[PBEsol on r2SCAN geometries] gold in place of an titanium atom in amorphous Ti₄₂Si₈N₅₀, mean value over the sites sampled (remark: not checked against measurements; a learned potential made the glass; some hops differ from the host atom's; some hops don't start from their lowest state; other atoms move most in some hops; sites were chosen for an easy hop of the host's atom): vacancy-assisted diffusion activation energy measured from the Ti self-diffusion value (difference of migration barriers, less the binding to the vacancy) = -0.78 eV
[scalar-relativistic CCSD(T)] two-atom system of uncharged H and He in free space, lowest-energy state found, classical scattering from the repulsive branch, as a function of c.m. collision energy (remark: not checked against measurements): transport cross-section σtr at E = 100 eV = 0.119 Å², transport cross-section σtr at E = 300 eV = 0.0329 Å²
[optB88-vdW//rev-vdW-DF2] Al(N(CH₃)₂)F₂* → Al(N(CH₃)₂)F* + F* on the Al-terminated γ-TiAl(110) surface (remark: this method puts whole depositions too far uphill): reaction energy with each species adsorbed separately = 0.53 eV
[transition-state theory with Eckart tunneling on PW6B95-D3(BJ)//ωB97X-D3(BJ)] gas-phase reaction Ru(chd)(CO)2 + HOSiH2OSiH2OH → RuH(OSiH2OSiH2OH)(chd)(CO)2, second reactant: a molecular model of a pair of neighbouring silanols; surface modeled: silica; chd: 1,3-cyclohexadiene (remark: not checked against measurements; a proton relay through the neighboring OH wasn't searched, and can be far lower): log10(k∞/cm³ molecule⁻¹ s⁻¹) at 100 °C = -26.7, log10(k∞/cm³ molecule⁻¹ s⁻¹) at 200 °C = -24.7, log10(k∞/cm³ molecule⁻¹ s⁻¹) at 300 °C = -23.3, log10(k∞/cm³ molecule⁻¹ s⁻¹) at 400 °C = -22.3
[harmonic transition-state theory on rev-vdW-DF2] the reaction Al(N(CH3)2)2(Cp)* → Al(N(CH3)2)(Cp)* + N(CH3)2* on Al/Ir-terminated IrAl(110) (remark: this method missed its lab check on barriers): log10(kf/s⁻¹) at 200 °C = 1.8, log10(kf/s⁻¹) at 300 °C = 3.8, log10(kf/s⁻¹) at 400 °C = 5.2, log10 of the backward rate constant in site⁻¹ s⁻¹ at 300 °C and unit coverages = 3.5, reactive sticking coefficient at 300 °C (log10) = 0.0
[r2SCAN] low-density a-InGaZnO₄ (ρ = 5.24 g/cm³), O atom (bonded to 2 In and 1 Zn at 2.00 to 2.18 Å), pristine, quenched model 2 (remark: such values missed their lab check; a learned potential made the glass): ¹⁷O quadrupole coupling C_Q (eQV_zz/h) = 5.67 MHz, quadrupolar asymmetry = 0.05
[r2SCAN with semicore states] a-In-Ga-O (cation ratio In:Ga = 1:2), O atom (bonded to 2 In and 1 Ga at 1.86 to 2.15 Å), pristine, quenched model 2 (remark: such values missed their lab check; a learned potential made the glass): ¹⁷O quadrupole coupling C_Q (eQV_zz/h) = 4.30 MHz
[DD-PBE0 on HSE06 geometries] anatase TiO₂ [I4₁/amd, No. 141], (Vac_Ti–Vac_O) defect complex, charge -1, spin 1/2, about Cs symmetry, nucleus: O with 3 Ti at 1.94 to 1.98 Å, 2.65 Å from the atom with the most spin, mean of 2 alike (remark: this charge is never the stable one): isotropic ¹⁷O hyperfine constant A_iso = -10.2 MHz, electron–nuclear dipolar coupling constant T for ¹⁷O (A∥ = A_iso + 2T) = -7.89 MHz, CQ(¹⁷O) = -1.14 MHz, spin-up minus spin-down electron count in the atom's Voronoi cell = 0.046 electrons
[r2SCAN+rVV10//rev-vdW-DF2] CH₃C(CH₂)O* dissociation to CH₃C(CH)O* + H* at the (0001) surface of ruthenium (remark: the same calculation in rev-vdW-DF2 missed its lab check): forward barrier Ea,fwd, referenced to the adsorbed reactant = 0.33 eV
[LDA] HfO₂ doped with 12.5% Ta (cation-site basis) in the polar orthorhombic Pca2_1 phase, with 3.12% cation vacancies (cation-site basis) as charge compensation, zero pressure, single Hf₂₇Ta₄O₆₄ SQS realization, uniform (no nucleation or domain walls) switching through the tetragonal phase (remark: the same calculation in r2SCAN+rVV10 missed its lab check; the tetragonal structure is distorted; real films switch at far lower fields): intrinsic switching field from the maximum slope of the energy path, forward = 16.8 MV/cm, intrinsic coercive field from the maximum slope of the switching path, backward = 16.1 MV/cm
[optB88-vdW//rev-vdW-DF2] elementary step CH₂CH* + O* → CH₂C* + OH* on Rh(111) (remark: not checked against measurements): reaction energy with each species adsorbed separately = -0.18 eV
[ωB97M-V//ωB97X-D3(BJ)] gas-phase Bi-atom loss from the Bi(OH)⁺ cation to form OH⁺ (remark: not checked against measurements): ΔE_diss(0 K) = 7.96 eV
[r2SCAN+rVV10] slab of Ge(110) whose top-layer atoms are each capped with one H, etch step (*Ge)(*GeH)2GeF + HF(g) + NH3(g) → (*Ge)(*GeH)GeF2 + *GeH2 + NH3(g) (HF breaking the Ge-Ge chain bond, with NH3 as the proton's relay), lateral cell size: 1.36 nm² (remark: not checked against measurements): ΔE_ads of the co-adsorbed reactant pair (negative if favorable) = -1.02 eV, E(separated products) − E(separated reactants) = 0.39 eV, reaction energy from separated reactants to adsorbed products = 0.14 eV, energy required to desorb the volatile reaction product = 0.25 eV
[PBEsol] hydroxylated (1̄11) face of monoclinic-phase HfO₂ with singly coordinated OH at 2.3 nm⁻² and bridging OH at 2.3 nm⁻², band of the Hf-Cl stretch of Cl bonded to Hf (mixed with the skeletal bend at Hf bonded to seven O; 2 modes per cell) at the reacting site after the step O-HfCl3* + H2O → O-HfCl2(OH)* + HCl (earlier: HfCl4 binds at O-H and loses Cl as HCl), slab model with a cell area of 1.3 nm² (remark: such values missed their lab check in r2SCAN+rVV10; the product may have lower forms; less sure, as it couples to atoms that were held): intensity-weighted mean harmonic frequency = 352 cm-1
[r2SCAN] amorphous mixed oxide of indium, gallium and zinc in the atomic proportions 1:2:1, Ga atom (bonded to 5 O; to 4 O without the defect; 2.06 Å from the defect) at an O vacancy (charge 0; the missing O was bonded to 1 In and 2 Ga; nearest metals In at 1.6 Å, Ga at 1.7 Å, Ga at 2.1 Å, Ga at 3.5 Å and Ga at 3.7 Å) (remark: such values missed their lab check; a learned potential made the glass): C_Q (e²qQ/h) of ⁷¹Ga = 21.8 MHz, quadrupolar asymmetry = 0.18
[B3LYP-D4/C-PCM with no outer waters] monocation [Ru(H₂PO₄)₂(H₂O)₄]⁺ in water solution, octahedral, doublet, ligand bound by 2 phosphoryl O, protonated at phosphoryl O ×4; ligand, in any protonation state: phosphate: O-H bond distance (most positive H) = 0.974 Å, zero-point energy = 476.7 kJ mol⁻¹, Ru coordination number = 6
[HSE06 on r2SCAN geometries] excess Cu atom in non-crystalline Al₂SiO₅, charge state q = 0, lowest-energy site per supercell, averaged over supercells (remark: not checked against measurements; a learned potential made the glass): solution energy relative to a free Cu atom = -0.44 eV
[ωB97M-V//ωB97X-D3(BJ)] gas-phase dissociation CuCp(NMe3)⁻ (in loosely held pieces) → Cu(NMe3)⁻ (as loosely held pieces) + Cp (remark: not checked against measurements; the ion is at best metastable; a dipole-bound anion wouldn't show in this basis): ΔE_diss(0 K) = 2.05 eV
[ωB97M-V/SMD//B3LYP-D4 with no outer waters] monocation [Cu(C₃H₄N₂)(OH)(H₂O)₃]⁺ in water solution, square pyramidal, doublet, ligand bound by 1 ring N, protonated at ring N; ligand, in any protonation state: imidazole: Wiberg bond index (WBI) for Cu–N(ligand ring) = 0.26, WBO(Cu–OH) = 0.35, min. Cu–O(aqua) Wiberg bond order (WBO) = 0.06, largest Wiberg index between copper and any aqua ligand = 0.14
[PBEsol ΔSCF on r2SCAN+rVV10 geometries] unpassivated silicon (100) in the p(2×2) tilted-dimer structure, surface Si atom (bonded to 4 Si, and to Hf of the adsorbate; 1.5 Å below the adsorbate-free surface's top heavy atom) beside the adsorbed product of the step HfCp(NMe2)3 → Hf(C5H5)(NMe2)2* + NMe2*, areal coverage of 0.85 per square nanometer (remark: its lab check passed, but had no case like this; the product may have lower forms): Si 2p3/2 binding energy (referenced to the vacuum level of the adsorbate-free surface, calibrated to one measured line) = 104.51 eV, Si 2p3/2 BE shift from the substrate signal = 0.17 eV
[r2SCAN] NaCu4Sb2 [R-3m], r2SCAN structure: average Fermi velocity = 8.35 ×10⁵ m/s
[HSE06 on r2SCAN geometries] interstitial Ca atom in amorphous SiOC with 9% C and no H, most stable site in each amorphous cell, cell-averaged (remark: not checked against measurements; the glass is a bond-switching model; a charge between them is left out, as it didn't stay on the guest): ε(2+/0) − Ev = 3.42 eV
[r2SCAN+rVV10] single Au atom on free-standing monolayer 1H-WS₂ with one S of the top layer substituted by O, at the site where it settles coming from above, 81 atoms per repeat unit of the sheet: HOMO energy relative to the vacuum level on the atom's side = -5.48 eV, LUMO energy referenced to vacuum at the atom-bearing face = -4.60 eV
[transition-state theory on rev-vdW-DF2//r2SCAN+rVV10] SiOCH model surface of methylated a-SiO₂ (2.8 Si-CH₃/nm², 1.4 OH/nm²), tricarbonyl(trimethylenemethane)ruthenium adsorbed on a full inhibitor layer of HCOOH (bound by HCOOH + OH* → CHO2* + H2O; 1.4 per nm²), 1.45 nm² slab cell, gas phase at 10 Pa (remark: not checked against measurements; one patch of a glass that a learned potential made; the slab may have a lower form; with estimated vibrations): log10 θeq of the intact molecule at 250 °C, neglecting reactions = -10.4